Calculations on an ordered monolayer of the carboxylic acid C12H24O2 (R-COOH → RCOO* + H*, R = undecyl, H* on a surface anion) on clean rutile SnO2(110) with rev-vdW-DF2 (remark: not checked against measurements; sensitive to the slab's thickness; a small difference, which magnifies errors) yield a ΔE per added molecule (2.33 → 3.11 molecules/nm², ΔE < 0 favorable) of -2.5 eV.
With r²SCAN+rVV10 on rev-vdW-DF2 geometries, we obtain for an ordered monolayer of the carboxylic acid C13H23F3O2 (R-COOH → RCOO* + ½ H2, R = 12,12,12-trifluorododecyl) on unmodified rhodium (111) (remark: not checked against measurements; a small difference, which magnifies errors) a ΔE per added molecule (3.22 → 4.02 molecules/nm², ΔE < 0 favorable) of -2.5 eV and a ΔE per added molecule (4.02 → 4.60 molecules/nm², ΔE < 0 favorable) of -1.4 eV.
Calculations on an ordered monolayer of the carboxylic acid C13H26O2 (R-COOH → RCOO* + H*, R = dodecyl, H* on a surface anion) on pristine (100) face of MgO with optB88-vdW on rev-vdW-DF2 geometries (remark: not checked against measurements; a small difference, which magnifies errors) yield a ΔE per added molecule (3.25 → 3.79 molecules/nm², ΔE < 0 favorable) of -3.0 eV and a ΔE per added molecule (3.79 → 4.55 molecules/nm², ΔE < 0 favorable) of -3.5 eV.
With BEEF-vdW on rev-vdW-DF2 geometries, we obtain for an ordered monolayer of the sulfonic acid C6H6O3S (R-SO3H → RSO3* + ½ H2, R = phenyl) on unmodified iridium (111) (remark: not checked against measurements; a thicker slab probably binds a little more strongly; a small difference, which magnifies errors) a ΔE per added molecule (3.93 → 4.49 molecules/nm², ΔE < 0 favorable) of 0.6 eV and a ΔE per added molecule (4.49 → 5.24 molecules/nm², ΔE < 0 favorable) of 0.2 eV.